{"compound": "AuMnC2O6", "space_group": "R-3", "method": "WC", "net magnetic moment [μB/atom]": 0.40}